DFT results

At the HSE06 (VASP, on relaxed structures, cutoff ev: 550, fock grid: Normal, force limit: 0.02, mesh: 3, test path: True) level, H migration in charge state +1 along the Si⁰–Si²⁺–O path at the Si(001)/SiO2 interface (model A, entry 20, Si–Si bond length 2.36 Å, Si–O–Si bond angle 139°) shows a migration energy barrier of 0.96 eV.
At the HSE06 + SOC level, the B-doped a-Ti0.50Si0.50/Si contact (wide-cell sample 1, dopant on Si site 1 in plane 4, with 4 Si neighbors) shows an E_seg relative to the bulk of -1.00 eV and an electron barrier height shift of 0.352 eV.
According to HSE06 + SOC, interstitial S in the amorphous film of an a-Ti0.50Si0.50/Si contact (site 2, 1 Ti and 4 Si neighbors, sample 1) has an E_seg relative to the bulk of -2.80 eV and an electron barrier height shift of 0.069 eV.
At the r²SCAN (our DFT code, on VASP's structure) level, sample 1 of an amorphous Co0.50Si0.50 contact on Si with the C dopant next to 3 Si at void site 1 of the film shows an E_seg relative to the bulk of -0.83 eV and an electron barrier height shift of -0.09 eV.
At the r²SCAN (our DFT code, on a learned potential's structure, grain ang: 14, mesh ang: 45, relaxed ang: 9) level, a 2× Cu Σ5(210) grain-boundary supercell with C inserted interstitially at site 2 shows a segregation energy normalised per defect of -0.94 eV and a boundary energy γ of 0.48 J/m^2.
According to HSE06 (VASP, on relaxed structures, hybrid on mesh: True), the Si¹⁺–O–Si⁴⁺ hop of boron in model A of the interface between (110) silicon and SiO2 (crossing path 34, Si–O–Si bond angle of 164°) subjected to +0.7% strain has a migration energy barrier of 0.94 eV.
At the r²SCAN (our DFT code, on a learned potential's structure, coarse mesh) level, a (10-11) grain boundary in Ru with C in hole 3, in a 2-fold cell shows a segregation energy normalised per defect of -0.22 eV and a boundary energy γ of 0.46 J/m^2.
According to BEEF-vdW (Quantum ESPRESSO, free layers: 2, k points: 12, layers: 4), O/Pt(111) (ε = +2%) has a ΔE_ads(O, 1/2 → 1 ML) of 0.26 eV.
At the r²SCAN (our DFT code) level, O2 on the molybdenum (110) surface at an oxygen coverage of 3/8 monolayer (oxygen placed away from the pair) shows a dissociation barrier of O2 of 0.00 eV, an O2 dissociative chemisorption energy of -7.53 eV and a φ of the starting surface before O2 is added of 5.05 eV.
According to r²SCAN (our DFT code, unrelaxed), P for Si in plane 2 (site 2, with 1 Ti and 4 Si as neighbours) at a contact of amorphous Ti0.50Si0.50 on Si, sample 7 has an E_seg relative to the bulk of -0.48 eV and an electron barrier height shift of -0.230 eV.
At the LDA (SIESTA, on a learned potential's structure, single-ζ) level, a Σ5 (210) grain boundary in copper with sulfur replacing the host atom at the spacious site shows an area-specific resistance of 0.831 fΩ m².
At the HSE06 + SOC level, Al for Si in plane 3 (site 1, with 1 Ge and 3 Si as neighbours) at a contact of amorphous Ti0.50(Si,Ge)0.50 on Si0.5Ge0.5, wide sample 3 shows an E_seg relative to the bulk of -0.38 eV and an electron barrier height shift of 0.189 eV.